When half-Heusler yttrium platinum antimonide is calculated with r²SCAN, the shear modulus is 53 GPa and the Young's modulus is 136 GPa.
We ran r2SCAN+rVV10, against HSE06's band edges on the point defect Se_Br in LuTeBr [Pmmn, #59] (remark: relaxed again to a c axis 9% shorter than its try's) and found that its defect's acceptor level, above the valence-band top is 0.26 eV and its defect's deepest level, from the nearer band edge is 0.26 eV.
When the (10-10) surface of PaPt3 [P63/mmc] is calculated with r²SCAN, the work function is 4.66 eV.
We ran PBEsol on ZrSi2-type titanium digermanide(111) and found that its surface energy is 1.28 J/m2.
When Ni₆Al₂C [Fm3̄m, #225] is calculated with r²SCAN, the shear modulus is 62 GPa and the Young's modulus is 170 GPa.
We ran r2SCAN+rVV10 on Sr₅Nb₂O₁₀ [C2, #5] and found that its density is 5.26 g/cm³, its energy above competing phases is 25 meV/atom and its cohesive energy is 6.24 eV/atom.
When TlYSe₂ [R3̄m, #166] is calculated with HSE06+D3, the magnetic moment is 0.00 μB/atom.
We ran r²SCAN on the (001) surface of Ru3Pt2 [P4/nmm] and found that its adsorption energy of whole H2O in r2SCAN is -0.30 eV.
We ran HSE06 on La₂ZnO₄ [I4/mmm, #139] and found that its theoretical least direct gap is 4.29 eV and its theoretical band gap with spin-orbit coupling is 1.94 eV.
We ran r²SCAN on BaPdPtTlIn [P4/nmm, #129] (remark: with spin-orbit coupling) and found that its energy above competing phases is 32 meV/atom.
When RbKHf₄Sb₄ON [P4/mmm, #123] is calculated with r²SCAN, the surface energy of the lowest termination of the easiest face is 0.14 J/m² and the work function of the lowest termination of the easiest face is 1.36 eV.
When MgAl₃SnN₅(102̄) [P2₁, #4] is calculated with r²SCAN (remark: may be polar), the surface energy is 2.08 J/m2.
We ran r2SCAN, from the Fermi surface on B2 CoBe and found that its mean plasma frequency is 7.27 eV.
When Na9Ni5Sn5O19 [P1] is calculated with r2SCAN+U, the density is 5.41 g/cm³ and the energy above competing phases is 31 meV/atom.
When AgAlSn₂S₄ [P2₁/c, #14] is calculated with r2SCAN+rVV10, the volume is 23.3 Å³/atom.
We ran HSE06 on Ba₂YBiO₆ [R3̄, #148] and found that its magnetic moment is 0.00 μB/atom.